compound & case & theory & H-N distance at the transition state (a bond that the reaction forms) [Å] & C-H distance at the transition state (a bond that the reaction breaks) [Å] & lower bound on the transition state's imaginary frequency [cm-1] \\
\hline
clean TiN(100) & reaction SiH3(nBu) → C4H11Si* + H* (by C-H scission, with the H going to the surface's N; SiH3(nBu) = butylsilane), A = 1.16 nm² per cell & r²SCAN+rVV10 & 1.30 & 1.56 & 1394 \\